| Crystal | Case | Functional | Remark | Result |
|---|---|---|---|---|
| bare Si0.5Ge0.5(100), with buckled dimers (p(2×2)) | O atom (bonded to C, and to Si of the surface) of intact adsorbed CO2, coverage 0.82 per nm² | r2SCAN+rVV10 | one random arrangement of the alloy | bond length O-C 1.37 Å; bond length O-Si (to the surface) 1.73 Å; height above the adsorbate-free surface's top heavy atom 1.1 Å |
| bare β-Si3N4(0001) | O atom (in C5MoO5; bonded to C; one of 3 alike) of reacted Mo(CO)6 (split into C5MoO5 (on N and Si) and CO (on N and Si)), coverage 0.67 per nm² | r2SCAN+rVV10 | the surface is metastable, as it has a lower form; other products may be lower | bond length O-C 1.14 Å; height above the adsorbate-free surface's top heavy atom 3.8 Å |